Relaxed structures from a DFT study of interstitial C at the coincidence interface of Si-terminated CoSi2(111) with two sheets of graphene

They can include metastable forms and reference structures, such as a clean host or a free molecule. Learned potentials proposed many of the starting structures, and made any amorphous part.

A slab (C84Co36Si72), relaxed in r2SCAN+rVV10 with the first 69 atoms held:
192
Lattice="5.6295 9.7506 0 -11.259 0 0 0 0 30.24" pbc="T T F"
C -9.938 0.454 9.83
C -2.432 0.453 9.834
C -4.844 0.918 9.834
C -1.091 0.918 9.83
C -7.257 1.382 9.833
C -3.504 1.382 9.837
C -9.669 1.847 9.827
C -5.916 1.847 9.832
C -8.33 2.31 9.832
C -0.823 2.311 9.827
C -3.235 2.775 9.834
C 0.517 2.775 9.83
C -5.648 3.239 9.827
C -1.894 3.239 9.832
C -8.061 3.704 9.834
C -4.308 3.704 9.83
C -6.72 4.168 9.83
C 0.786 4.169 9.834
C -1.627 4.632 9.833
C 2.126 4.632 9.837
C -4.04 5.097 9.827
C -0.287 5.098 9.832
C -6.452 5.561 9.827
C -2.7 5.56 9.832
C -5.112 6.025 9.83
C 2.394 6.025 9.834
C -0.019 6.489 9.827
C 3.735 6.489 9.832
C -2.432 6.954 9.834
C 1.321 6.954 9.83
C -4.844 7.419 9.834
C -1.091 7.419 9.83
C -3.504 7.883 9.837
C 4.002 7.883 9.833
C -5.916 8.348 9.832
C 1.59 8.347 9.827
C -0.823 8.812 9.827
C 2.929 8.811 9.832
C -3.236 9.276 9.834
C 0.517 9.275 9.83
C -1.895 9.74 9.832
C 5.611 9.74 9.827
Si -9.134 0.296 13.237
Si -5.378 0.299 13.237
Si -1.629 0.3 13.237
Si -3.504 3.547 13.237
Si 0.252 3.55 13.237
Si -7.258 3.551 13.237
Si -5.378 6.8 13.237
Si -1.629 6.801 13.237
Si 2.125 6.797 13.237
Co -9.133 2.464 13.892
Co -5.382 2.466 13.892
Co -1.626 2.467 13.892
Co -7.255 5.717 13.892
Co -3.503 5.714 13.892
Co 0.248 5.716 13.892
Co -5.382 8.966 13.892
Co -1.626 8.968 13.892
Co 2.126 8.964 13.892
Si -7.257 1.382 14.658
Si -3.504 1.382 14.655
Si 0.249 1.382 14.657
Si -5.38 4.632 14.657
Si -1.627 4.632 14.658
Si 2.126 4.632 14.655
Si -3.504 7.883 14.655
Si 0.249 7.883 14.657
Si 4.002 7.883 14.658
C -6.358 0.377 6.458
C -2.606 0.377 6.459
C -8.771 0.841 6.459
C -5.018 0.841 6.459
C -7.431 1.305 6.459
C 0.075 1.305 6.458
C -9.843 1.77 6.458
C -2.337 1.77 6.458
C -4.75 2.234 6.458
C -0.997 2.234 6.458
C -7.163 2.698 6.459
C -3.41 2.698 6.459
C -5.822 3.163 6.458
C 1.684 3.163 6.458
C -8.235 3.627 6.459
C -0.729 3.627 6.458
C -3.142 4.091 6.459
C 0.611 4.091 6.459
C -5.554 4.555 6.458
C -1.801 4.555 6.459
C -7.967 5.02 6.459
C -4.214 5.02 6.458
C -6.627 5.484 6.458
C 0.88 5.484 6.458
C -1.533 5.948 6.459
C 2.22 5.948 6.459
C -3.946 6.413 6.458
C -0.193 6.413 6.458
C -6.358 6.877 6.458
C -2.606 6.877 6.459
C -5.018 7.341 6.459
C 2.488 7.341 6.459
C 0.075 7.806 6.458
C 3.828 7.806 6.459
C -2.337 8.27 6.458
C 1.416 8.27 6.458
C -4.75 8.734 6.458
C -0.997 8.734 6.458
C -3.41 9.199 6.459
C 4.096 9.199 6.459
C 1.684 9.663 6.458
C 5.437 9.663 6.458
Si -9.137 2.462 16.176
Si -5.381 2.462 16.181
Si -1.624 2.463 16.177
Si -7.26 5.72 16.175
Si -3.502 5.719 16.176
Si 0.249 5.706 16.177
Si -5.382 8.966 16.171
Si -1.639 8.967 16.179
Si 2.136 8.967 16.18
Co -5.381 4.64 16.934
Co 0.248 7.882 16.936
Co -7.267 1.384 16.973
Co -3.494 1.384 16.971
Co 0.25 1.381 16.964
Co -1.633 4.626 16.962
Co 2.131 4.625 16.959
Co -3.515 7.881 16.964
Co 4.011 7.882 16.966
Si -9.139 0.296 17.718
Si -5.38 0.295 17.684
Si -1.622 0.296 17.718
Si -7.259 3.547 17.712
Si -3.503 3.546 17.712
Si 0.249 3.544 17.695
Si -5.382 6.807 17.734
Si -1.629 6.801 17.686
Si 2.125 6.8 17.686
Si 0.243 1.374 19.248
Si -5.386 4.646 19.154
Si -3.513 7.872 19.248
Si 0.243 7.869 19.229
Si 3.999 7.872 19.248
Si -7.282 1.372 19.27
Si -3.491 1.372 19.269
Si -1.635 4.612 19.258
Si 2.122 4.611 19.256
Co -9.162 0.279 20.039
Co -5.386 0.259 19.977
Co -1.612 0.279 20.039
Co 0.243 3.532 20.005
Co -7.216 3.57 20.043
Co -3.556 3.57 20.044
Co -1.609 6.798 19.985
Co 2.094 6.798 19.985
Co -5.387 6.763 20.085
Si -5.387 2.361 20.726
Si -7.348 5.75 20.739
Si -3.426 5.75 20.739
Si -9.127 2.465 20.778
Si -1.647 2.464 20.779
Si 0.242 5.701 20.764
Si -5.388 8.949 20.788
Si -1.624 8.953 20.768
Si 2.11 8.953 20.769
Co -5.387 4.64 21.514
Si -9.176 0.259 22.324
Si -5.386 0.276 22.292
Si -1.598 0.258 22.322
Si 0.243 3.532 22.307
Si -1.626 6.77 22.293
Si 2.11 6.77 22.292
Si -7.34 3.506 22.352
Si -3.432 3.505 22.353
Si -5.388 7.006 22.407
Co -5.386 2.504 22.988
Co -7.178 5.694 23.017
Co -3.597 5.695 23.017
Co 0.242 5.7 23.049
Co -9.15 2.402 23.085
Co -1.622 2.399 23.086
Co -1.654 8.96 23.069
Co 2.14 8.96 23.071
Si -7.212 1.377 23.683
Si -3.563 1.377 23.684
Si 0.244 1.446 23.749
Si -1.645 4.627 23.701
Si 2.129 4.627 23.701
Si -3.401 7.799 23.727
Si 3.884 7.796 23.728
Si 0.242 7.873 23.68
Si -5.388 4.561 23.927

A slab (C85Co36Si72), relaxed in r2SCAN+rVV10 with the first 69 atoms held:
193
Lattice="5.6295 9.7506 0 -11.259 0 0 0 0 30.24" pbc="T T F"
C -9.938 0.454 9.83
C -2.432 0.453 9.834
C -4.844 0.918 9.834
C -1.091 0.918 9.83
C -7.257 1.382 9.833
C -3.504 1.382 9.837
C -9.669 1.847 9.827
C -5.916 1.847 9.832
C -8.33 2.31 9.832
C -0.823 2.311 9.827
C -3.235 2.775 9.834
C 0.517 2.775 9.83
C -5.648 3.239 9.827
C -1.894 3.239 9.832
C -8.061 3.704 9.834
C -4.308 3.704 9.83
C -6.72 4.168 9.83
C 0.786 4.169 9.834
C -1.627 4.632 9.833
C 2.126 4.632 9.837
C -4.04 5.097 9.827
C -0.287 5.098 9.832
C -6.452 5.561 9.827
C -2.7 5.56 9.832
C -5.112 6.025 9.83
C 2.394 6.025 9.834
C -0.019 6.489 9.827
C 3.735 6.489 9.832
C -2.432 6.954 9.834
C 1.321 6.954 9.83
C -4.844 7.419 9.834
C -1.091 7.419 9.83
C -3.504 7.883 9.837
C 4.002 7.883 9.833
C -5.916 8.348 9.832
C 1.59 8.347 9.827
C -0.823 8.812 9.827
C 2.929 8.811 9.832
C -3.236 9.276 9.834
C 0.517 9.275 9.83
C -1.895 9.74 9.832
C 5.611 9.74 9.827
Si -9.134 0.296 13.237
Si -5.378 0.299 13.237
Si -1.629 0.3 13.237
Si -3.504 3.547 13.237
Si 0.252 3.55 13.237
Si -7.258 3.551 13.237
Si -5.378 6.8 13.237
Si -1.629 6.801 13.237
Si 2.125 6.797 13.237
Co -9.133 2.464 13.892
Co -5.382 2.466 13.892
Co -1.626 2.467 13.892
Co -7.255 5.717 13.892
Co -3.503 5.714 13.892
Co 0.248 5.716 13.892
Co -5.382 8.966 13.892
Co -1.626 8.968 13.892
Co 2.126 8.964 13.892
Si -7.257 1.382 14.658
Si -3.504 1.382 14.655
Si 0.249 1.382 14.657
Si -5.38 4.632 14.657
Si -1.627 4.632 14.658
Si 2.126 4.632 14.655
Si -3.504 7.883 14.655
Si 0.249 7.883 14.657
Si 4.002 7.883 14.658
C -6.268 0.441 6.458
C -2.516 0.441 6.459
C -8.681 0.906 6.458
C -4.928 0.906 6.459
C -7.341 1.37 6.459
C 0.165 1.37 6.458
C -9.753 1.834 6.458
C -2.247 1.834 6.458
C -4.66 2.299 6.458
C -0.907 2.299 6.458
C -7.073 2.763 6.458
C -3.32 2.763 6.459
C -5.732 3.227 6.458
C 1.774 3.227 6.458
C -8.145 3.692 6.459
C -0.639 3.692 6.458
C -3.052 4.156 6.458
C 0.701 4.156 6.459
C -5.464 4.62 6.458
C -1.711 4.62 6.459
C -7.877 5.085 6.458
C -4.124 5.084 6.458
C -6.537 5.549 6.458
C 0.969 5.549 6.458
C -1.443 6.013 6.458
C 2.31 6.013 6.459
C -3.856 6.477 6.458
C -0.103 6.477 6.458
C -6.268 6.942 6.458
C -2.516 6.942 6.459
C -4.928 7.406 6.459
C 2.578 7.406 6.458
C 0.165 7.87 6.458
C 3.918 7.87 6.459
C -2.247 8.335 6.458
C 1.506 8.335 6.458
C -4.66 8.799 6.458
C -0.907 8.799 6.458
C -3.32 9.263 6.459
C 4.186 9.263 6.458
C 1.774 9.728 6.458
C 5.527 9.728 6.458
Si -9.132 2.462 16.178
Si -5.387 2.461 16.179
Si -1.628 2.468 16.179
Si -7.258 5.711 16.177
Si -3.504 5.714 16.18
Si 0.248 5.714 16.181
Si -5.377 8.966 16.179
Si -1.629 8.965 16.18
Si 2.121 8.965 16.177
Co -3.507 1.382 16.95
Co 4.002 7.88 16.943
Co -7.261 1.378 16.951
Co 0.251 1.383 16.951
Co -5.384 4.628 16.956
Co -1.628 4.634 16.963
Co 2.129 4.627 16.957
Co -3.503 7.881 16.956
Co 0.247 7.882 16.957
Si -9.136 0.298 17.71
Si -5.384 0.3 17.708
Si -1.628 0.297 17.672
Si -7.257 3.541 17.71
Si -3.505 3.547 17.691
Si 0.249 3.549 17.698
Si -5.382 6.797 17.685
Si -1.628 6.801 17.709
Si 2.126 6.797 17.682
Si -7.27 1.366 19.241
Si -3.523 1.381 19.25
Si 0.24 1.379 19.248
Si 3.992 7.869 19.236
Si -5.39 4.609 19.258
Si -1.628 4.646 19.268
Si 2.132 4.61 19.261
Si -3.521 7.882 19.255
Si 0.246 7.882 19.256
Co -9.151 0.299 20.022
Co -5.399 0.297 20.013
Co -1.643 0.293 19.965
Co -7.254 3.511 20.022
Co -3.507 3.547 19.992
Co 0.251 3.544 20.005
Co -5.4 6.775 19.982
Co -1.636 6.825 20.022
Co 2.124 6.78 19.977
Si -5.427 8.933 20.729
Si 2.125 8.945 20.742
Si -9.142 2.463 20.788
Si -5.37 2.457 20.806
Si -1.63 2.455 20.757
Si -7.268 5.685 20.774
Si -3.513 5.72 20.765
Si 0.241 5.723 20.764
Si -1.64 8.982 20.801
Si -9.242 0.222 22.253
Si -5.322 0.31 22.271
Si -1.631 0.284 22.252
Si -7.21 3.495 22.31
Si -3.454 3.579 22.278
Si 0.255 3.555 22.298
Si -5.409 6.774 22.279
Si 2.132 6.776 22.27
Si -1.634 6.886 22.329
Co -1.61 2.473 23.046
Co 0.224 5.746 23.041
Co -5.425 8.936 23.029
Co 2.139 8.937 23.025
Co -9.144 2.425 23.117
Co -5.251 2.498 23.109
Co -7.271 5.644 23.069
Co -3.483 5.737 23.051
Co -1.659 9.108 23.164
C -8.091 1.046 23.524
Si -3.408 1.327 23.694
Si 0.17 1.336 23.724
Si -1.615 4.642 23.708
Si 2.066 4.634 23.673
Si -5.34 4.669 23.69
Si 3.987 7.833 23.703
Si -3.564 7.861 23.711
Si 0.253 7.904 23.689
Si -6.489 1.169 24.358

A slab (C84Co36Si72), relaxed in r2SCAN+rVV10 with the first 69 atoms held:
192
Lattice="5.6295 9.7506 0 -11.259 0 0 0 0 30.24" pbc="T T F"
C -9.938 0.454 9.83
C -2.432 0.453 9.834
C -4.844 0.918 9.834
C -1.091 0.918 9.83
C -7.257 1.382 9.833
C -3.504 1.382 9.837
C -9.669 1.847 9.827
C -5.916 1.847 9.832
C -8.33 2.31 9.832
C -0.823 2.311 9.827
C -3.235 2.775 9.834
C 0.517 2.775 9.83
C -5.648 3.239 9.827
C -1.894 3.239 9.832
C -8.061 3.704 9.834
C -4.308 3.704 9.83
C -6.72 4.168 9.83
C 0.786 4.169 9.834
C -1.627 4.632 9.833
C 2.126 4.632 9.837
C -4.04 5.097 9.827
C -0.287 5.098 9.832
C -6.452 5.561 9.827
C -2.7 5.56 9.832
C -5.112 6.025 9.83
C 2.394 6.025 9.834
C -0.019 6.489 9.827
C 3.735 6.489 9.832
C -2.432 6.954 9.834
C 1.321 6.954 9.83
C -4.844 7.419 9.834
C -1.091 7.419 9.83
C -3.504 7.883 9.837
C 4.002 7.883 9.833
C -5.916 8.348 9.832
C 1.59 8.347 9.827
C -0.823 8.812 9.827
C 2.929 8.811 9.832
C -3.236 9.276 9.834
C 0.517 9.275 9.83
C -1.895 9.74 9.832
C 5.611 9.74 9.827
Si -9.134 0.296 13.237
Si -5.378 0.299 13.237
Si -1.629 0.3 13.237
Si -3.504 3.547 13.237
Si 0.252 3.55 13.237
Si -7.258 3.551 13.237
Si -5.378 6.8 13.237
Si -1.629 6.801 13.237
Si 2.125 6.797 13.237
Co -9.133 2.464 13.892
Co -5.382 2.466 13.892
Co -1.626 2.467 13.892
Co -7.255 5.717 13.892
Co -3.503 5.714 13.892
Co 0.248 5.716 13.892
Co -5.382 8.966 13.892
Co -1.626 8.968 13.892
Co 2.126 8.964 13.892
Si -7.257 1.382 14.658
Si -3.504 1.382 14.655
Si 0.249 1.382 14.657
Si -5.38 4.632 14.657
Si -1.627 4.632 14.658
Si 2.126 4.632 14.655
Si -3.504 7.883 14.655
Si 0.249 7.883 14.657
Si 4.002 7.883 14.658
C -9.826 0.454 6.457
C -6.073 0.454 6.457
C -8.486 0.918 6.457
C -0.98 0.918 6.457
C -3.392 1.383 6.457
C 0.361 1.383 6.457
C -5.805 1.847 6.457
C -2.052 1.847 6.457
C -8.218 2.311 6.457
C -4.465 2.311 6.457
C -6.877 2.776 6.457
C 0.629 2.776 6.457
C -9.29 3.24 6.457
C -1.784 3.24 6.457
C -4.197 3.704 6.457
C -0.444 3.704 6.457
C -6.609 4.169 6.457
C -2.856 4.168 6.457
C -5.269 4.633 6.457
C 2.237 4.633 6.457
C -7.682 5.097 6.457
C -0.175 5.097 6.457
C -2.588 5.561 6.457
C 1.165 5.561 6.457
C -5.001 6.026 6.457
C -1.248 6.026 6.456
C -7.413 6.49 6.457
C -3.66 6.49 6.456
C -6.073 6.954 6.457
C 1.433 6.954 6.457
C -0.98 7.419 6.457
C 2.773 7.419 6.457
C -3.392 7.883 6.456
C 0.361 7.883 6.457
C -5.805 8.347 6.457
C -2.052 8.347 6.456
C -4.465 8.812 6.457
C 3.042 8.812 6.457
C 0.629 9.276 6.457
C 4.382 9.276 6.457
C -1.784 9.74 6.457
C 1.969 9.74 6.457
Si -9.134 2.463 16.178
Si -5.381 2.464 16.178
Si -1.627 2.464 16.178
Si -7.257 5.714 16.178
Si -3.504 5.714 16.178
Si 0.248 5.714 16.178
Si -5.381 8.964 16.178
Si -1.628 8.964 16.178
Si 2.125 8.964 16.178
Co -7.257 1.381 16.955
Co -3.504 1.381 16.953
Co 0.249 1.381 16.954
Co -5.38 4.631 16.954
Co -1.627 4.631 16.955
Co 2.126 4.631 16.953
Co -3.504 7.881 16.953
Co 0.249 7.881 16.954
Co 4.002 7.881 16.955
Si -9.133 0.297 17.687
Si -5.38 0.298 17.687
Si -1.628 0.298 17.687
Si -7.257 3.548 17.687
Si -3.504 3.548 17.687
Si 0.25 3.548 17.687
Si -5.38 6.798 17.687
Si -1.628 6.798 17.687
Si 2.126 6.798 17.687
Si -7.267 1.368 19.256
Si -3.514 1.368 19.255
Si 0.239 1.368 19.256
Si -5.391 4.618 19.256
Si -1.637 4.618 19.256
Si 2.115 4.618 19.255
Si -3.514 7.868 19.255
Si 0.239 7.868 19.256
Si 3.992 7.868 19.256
Co -9.144 0.284 19.988
Co -5.391 0.284 19.988
Co -1.638 0.285 19.988
Co -7.267 3.535 19.988
Co -3.514 3.534 19.988
Co 0.239 3.534 19.989
Co -5.391 6.785 19.988
Co -1.638 6.785 19.988
Co 2.115 6.785 19.988
Si -9.143 2.452 20.762
Si -5.39 2.452 20.762
Si -1.637 2.452 20.762
Si -7.267 5.702 20.762
Si -3.514 5.702 20.762
Si 0.239 5.702 20.762
Si -5.39 8.952 20.762
Si -1.637 8.952 20.762
Si 2.116 8.952 20.762
Si -9.144 0.283 22.29
Si -5.391 0.284 22.29
Si -1.638 0.283 22.29
Si -7.267 3.534 22.29
Si -3.514 3.534 22.29
Si 0.239 3.534 22.29
Si -5.391 6.784 22.29
Si -1.638 6.784 22.29
Si 2.115 6.784 22.29
Co -9.144 2.449 23.045
Co -5.391 2.449 23.045
Co -1.638 2.449 23.045
Co -7.268 5.7 23.044
Co -3.515 5.699 23.044
Co 0.238 5.699 23.045
Co -5.391 8.95 23.045
Co -1.638 8.95 23.045
Co 2.115 8.95 23.044
Si -7.268 1.366 23.701
Si -3.515 1.366 23.7
Si 0.238 1.366 23.7
Si -5.392 4.616 23.7
Si -1.639 4.616 23.7
Si 2.114 4.616 23.701
Si -3.515 7.866 23.7
Si 0.238 7.866 23.7
Si 3.991 7.866 23.7

A slab (C85Co36Si72), relaxed in r2SCAN+rVV10 with the first 69 atoms held:
193
Lattice="5.6295 9.7506 0 -11.259 0 0 0 0 30.24" pbc="T T F"
C -9.938 0.454 9.83
C -2.432 0.453 9.834
C -4.844 0.918 9.834
C -1.091 0.918 9.83
C -7.257 1.382 9.833
C -3.504 1.382 9.837
C -9.669 1.847 9.827
C -5.916 1.847 9.832
C -8.33 2.31 9.832
C -0.823 2.311 9.827
C -3.235 2.775 9.834
C 0.517 2.775 9.83
C -5.648 3.239 9.827
C -1.894 3.239 9.832
C -8.061 3.704 9.834
C -4.308 3.704 9.83
C -6.72 4.168 9.83
C 0.786 4.169 9.834
C -1.627 4.632 9.833
C 2.126 4.632 9.837
C -4.04 5.097 9.827
C -0.287 5.098 9.832
C -6.452 5.561 9.827
C -2.7 5.56 9.832
C -5.112 6.025 9.83
C 2.394 6.025 9.834
C -0.019 6.489 9.827
C 3.735 6.489 9.832
C -2.432 6.954 9.834
C 1.321 6.954 9.83
C -4.844 7.419 9.834
C -1.091 7.419 9.83
C -3.504 7.883 9.837
C 4.002 7.883 9.833
C -5.916 8.348 9.832
C 1.59 8.347 9.827
C -0.823 8.812 9.827
C 2.929 8.811 9.832
C -3.236 9.276 9.834
C 0.517 9.275 9.83
C -1.895 9.74 9.832
C 5.611 9.74 9.827
Si -9.134 0.296 13.237
Si -5.378 0.299 13.237
Si -1.629 0.3 13.237
Si -3.504 3.547 13.237
Si 0.252 3.55 13.237
Si -7.258 3.551 13.237
Si -5.378 6.8 13.237
Si -1.629 6.801 13.237
Si 2.125 6.797 13.237
Co -9.133 2.464 13.892
Co -5.382 2.466 13.892
Co -1.626 2.467 13.892
Co -7.255 5.717 13.892
Co -3.503 5.714 13.892
Co 0.248 5.716 13.892
Co -5.382 8.966 13.892
Co -1.626 8.968 13.892
Co 2.126 8.964 13.892
Si -7.257 1.382 14.658
Si -3.504 1.382 14.655
Si 0.249 1.382 14.657
Si -5.38 4.632 14.657
Si -1.627 4.632 14.658
Si 2.126 4.632 14.655
Si -3.504 7.883 14.655
Si 0.249 7.883 14.657
Si 4.002 7.883 14.658
C -6.257 0.446 6.459
C -2.504 0.446 6.46
C -8.67 0.91 6.459
C -4.917 0.91 6.459
C -7.33 1.374 6.46
C 0.177 1.374 6.459
C -9.742 1.839 6.459
C -2.236 1.839 6.459
C -4.649 2.303 6.459
C -0.896 2.303 6.459
C -7.061 2.767 6.459
C -3.308 2.767 6.459
C -5.721 3.232 6.459
C 1.785 3.232 6.459
C -8.134 3.696 6.46
C -0.628 3.696 6.459
C -3.04 4.16 6.459
C 0.713 4.16 6.459
C -5.453 4.625 6.459
C -1.7 4.624 6.46
C -7.866 5.089 6.459
C -4.113 5.089 6.459
C -6.525 5.553 6.459
C 0.981 5.553 6.459
C -1.432 6.018 6.459
C 2.321 6.017 6.46
C -3.845 6.482 6.459
C -0.092 6.482 6.459
C -6.257 6.946 6.459
C -2.504 6.946 6.459
C -4.917 7.41 6.459
C 2.589 7.41 6.459
C 0.177 7.875 6.459
C 3.929 7.875 6.46
C -2.236 8.339 6.459
C 1.517 8.339 6.459
C -4.649 8.803 6.459
C -0.896 8.803 6.459
C -3.309 9.268 6.459
C 4.198 9.268 6.459
C 1.785 9.732 6.459
C 5.538 9.732 6.459
Si -9.134 2.463 16.175
Si -5.381 2.471 16.181
Si -1.627 2.464 16.175
Si -7.257 5.719 16.175
Si -3.503 5.718 16.176
Si 0.249 5.708 16.178
Si -5.381 8.963 16.175
Si -1.639 8.968 16.182
Si 2.137 8.968 16.181
Co -5.38 4.645 16.947
Co 0.249 7.883 16.939
Co -7.261 1.388 16.967
Co -3.5 1.389 16.966
Co 0.249 1.379 16.955
Co -1.633 4.625 16.961
Co 2.131 4.624 16.958
Co -3.517 7.876 16.966
Co 4.014 7.876 16.969
Si -9.135 0.298 17.698
Si -5.381 0.296 17.693
Si -1.627 0.298 17.698
Si -7.26 3.547 17.718
Si -3.503 3.547 17.719
Si 0.249 3.546 17.69
Si -1.627 6.797 17.688
Si 2.122 6.795 17.688
Si -5.381 6.807 17.76
Si 0.246 1.385 19.236
Si -5.383 4.665 19.172
Si 0.245 7.872 19.229
Si -7.262 1.388 19.264
Si -3.506 1.388 19.264
Si -1.635 4.615 19.256
Si 2.127 4.615 19.255
Si -3.502 7.874 19.251
Si 3.995 7.874 19.251
Co -9.14 0.291 20.008
Co -5.384 0.259 19.996
Co -1.629 0.29 20.009
Co 0.246 3.53 19.998
Co -1.612 6.8 19.988
Co 2.103 6.8 19.987
Co -7.218 3.582 20.054
Co -3.549 3.582 20.055
Co -5.384 6.796 20.152
Si -5.385 2.365 20.74
Si -5.384 8.995 20.686
Si -9.131 2.457 20.779
Si -1.637 2.456 20.779
Si 0.245 5.694 20.753
Si -7.336 5.763 20.761
Si -3.433 5.763 20.761
Si -1.632 8.951 20.767
Si 2.121 8.951 20.768
Co -5.384 4.609 21.524
Si -9.188 0.243 22.3
Si -1.58 0.243 22.3
Si -5.384 0.268 22.305
Si 0.246 3.524 22.282
Si -1.615 6.767 22.274
Si 2.106 6.768 22.273
Si -7.345 3.525 22.363
Si -3.423 3.524 22.363
Si -5.384 7.146 22.488
C -5.385 9.157 22.711
Co -5.384 2.498 23.017
Co -7.143 5.741 23.046
Co -3.626 5.741 23.046
Co 0.246 5.692 23.042
Co -9.169 2.381 23.081
Co -1.599 2.38 23.081
Co -1.674 8.965 23.079
Co 2.166 8.965 23.08
Si 0.245 1.303 23.729
Si -7.22 1.385 23.673
Si -3.55 1.385 23.674
Si -1.655 4.623 23.7
Si 2.145 4.623 23.7
Si 0.245 7.873 23.667
Si -5.386 4.551 23.917
Si -3.248 7.713 23.892
Si 3.739 7.713 23.891

A slab (C84Co36Si72), relaxed in r2SCAN+rVV10 with the first 69 atoms held:
192
Lattice="5.6295 9.7506 0 -11.259 0 0 0 0 30.24" pbc="T T F"
C -9.938 0.454 9.83
C -2.432 0.453 9.834
C -4.844 0.918 9.834
C -1.091 0.918 9.83
C -7.257 1.382 9.833
C -3.504 1.382 9.837
C -9.669 1.847 9.827
C -5.916 1.847 9.832
C -8.33 2.31 9.832
C -0.823 2.311 9.827
C -3.235 2.775 9.834
C 0.517 2.775 9.83
C -5.648 3.239 9.827
C -1.894 3.239 9.832
C -8.061 3.704 9.834
C -4.308 3.704 9.83
C -6.72 4.168 9.83
C 0.786 4.169 9.834
C -1.627 4.632 9.833
C 2.126 4.632 9.837
C -4.04 5.097 9.827
C -0.287 5.098 9.832
C -6.452 5.561 9.827
C -2.7 5.56 9.832
C -5.112 6.025 9.83
C 2.394 6.025 9.834
C -0.019 6.489 9.827
C 3.735 6.489 9.832
C -2.432 6.954 9.834
C 1.321 6.954 9.83
C -4.844 7.419 9.834
C -1.091 7.419 9.83
C -3.504 7.883 9.837
C 4.002 7.883 9.833
C -5.916 8.348 9.832
C 1.59 8.347 9.827
C -0.823 8.812 9.827
C 2.929 8.811 9.832
C -3.236 9.276 9.834
C 0.517 9.275 9.83
C -1.895 9.74 9.832
C 5.611 9.74 9.827
Si -9.134 0.296 13.237
Si -5.378 0.299 13.237
Si -1.629 0.3 13.237
Si -3.504 3.547 13.237
Si 0.252 3.55 13.237
Si -7.258 3.551 13.237
Si -5.378 6.8 13.237
Si -1.629 6.801 13.237
Si 2.125 6.797 13.237
Co -9.133 2.464 13.892
Co -5.382 2.466 13.892
Co -1.626 2.467 13.892
Co -7.255 5.717 13.892
Co -3.503 5.714 13.892
Co 0.248 5.716 13.892
Co -5.382 8.966 13.892
Co -1.626 8.968 13.892
Co 2.126 8.964 13.892
Si -7.257 1.382 14.658
Si -3.504 1.382 14.655
Si 0.249 1.382 14.657
Si -5.38 4.632 14.657
Si -1.627 4.632 14.658
Si 2.126 4.632 14.655
Si -3.504 7.883 14.655
Si 0.249 7.883 14.657
Si 4.002 7.883 14.658
C -6.165 0.456 6.458
C -2.412 0.456 6.458
C -8.578 0.92 6.458
C -4.825 0.92 6.458
C -7.238 1.384 6.458
C 0.268 1.384 6.458
C -9.65 1.849 6.458
C -2.144 1.849 6.458
C -4.557 2.313 6.458
C -0.804 2.313 6.458
C -6.969 2.777 6.458
C -3.216 2.777 6.458
C -9.382 3.242 6.458
C -5.629 3.242 6.458
C -8.042 3.706 6.458
C -0.536 3.706 6.458
C -2.948 4.17 6.458
C 0.805 4.17 6.458
C -5.361 4.635 6.458
C -1.608 4.635 6.458
C -7.774 5.099 6.458
C -4.021 5.099 6.458
C -6.433 5.563 6.458
C 1.073 5.563 6.458
C -1.34 6.028 6.458
C 2.413 6.027 6.458
C -3.753 6.492 6.458
C 0 6.492 6.458
C -6.165 6.956 6.458
C -2.412 6.956 6.458
C -4.825 7.42 6.458
C 2.681 7.42 6.458
C 0.268 7.885 6.458
C 4.021 7.885 6.458
C -2.144 8.349 6.458
C 1.609 8.349 6.458
C -4.557 8.813 6.458
C -0.804 8.813 6.458
C -3.217 9.278 6.458
C 4.29 9.278 6.458
C -5.629 9.742 6.458
C 1.877 9.742 6.458
Si -9.137 2.462 16.176
Si -5.381 2.462 16.181
Si -1.624 2.463 16.177
Si -7.26 5.72 16.175
Si -3.502 5.719 16.176
Si 0.249 5.706 16.177
Si -5.382 8.967 16.171
Si -1.639 8.967 16.179
Si 2.136 8.967 16.18
Co -5.381 4.64 16.934
Co 0.248 7.882 16.936
Co -7.267 1.384 16.973
Co -3.494 1.385 16.971
Co 0.25 1.381 16.964
Co -1.633 4.626 16.962
Co 2.131 4.626 16.959
Co -3.515 7.882 16.964
Co 4.011 7.882 16.966
Si -9.139 0.296 17.718
Si -5.38 0.296 17.684
Si -1.622 0.297 17.718
Si -7.259 3.547 17.712
Si -3.503 3.546 17.712
Si 0.249 3.545 17.695
Si -5.382 6.807 17.734
Si -1.629 6.801 17.686
Si 2.125 6.8 17.686
Si 0.243 1.375 19.248
Si -5.386 4.646 19.154
Si -3.513 7.873 19.248
Si 0.243 7.87 19.229
Si 3.999 7.873 19.248
Si -7.282 1.372 19.27
Si -3.491 1.373 19.269
Si -1.635 4.612 19.258
Si 2.122 4.611 19.256
Co -9.162 0.279 20.039
Co -5.386 0.259 19.977
Co -1.612 0.279 20.038
Co 0.243 3.532 20.005
Co -7.216 3.57 20.043
Co -3.556 3.571 20.044
Co -1.61 6.798 19.984
Co 2.094 6.798 19.984
Co -5.387 6.764 20.085
Si -5.387 2.361 20.726
Si -7.348 5.75 20.739
Si -3.426 5.75 20.739
Si -9.127 2.465 20.778
Si -1.647 2.464 20.779
Si 0.242 5.702 20.764
Si -5.388 8.949 20.788
Si -1.624 8.953 20.768
Si 2.11 8.953 20.769
Co -5.387 4.641 21.514
Si -9.176 0.26 22.324
Si -5.386 0.277 22.291
Si -1.598 0.259 22.322
Si 0.243 3.532 22.307
Si -1.626 6.771 22.293
Si 2.11 6.77 22.292
Si -7.34 3.507 22.352
Si -3.432 3.506 22.353
Si -5.388 7.007 22.407
Co -5.387 2.504 22.988
Co -7.179 5.694 23.017
Co -3.597 5.695 23.017
Co 0.242 5.701 23.048
Co -9.15 2.402 23.085
Co -1.623 2.4 23.086
Co -1.654 8.96 23.069
Co 2.14 8.96 23.071
Si -7.212 1.377 23.683
Si -3.563 1.378 23.684
Si 0.244 1.447 23.748
Si -1.645 4.628 23.701
Si 2.129 4.627 23.701
Si -3.401 7.8 23.727
Si 3.884 7.797 23.728
Si 0.242 7.874 23.68
Si -5.388 4.561 23.927
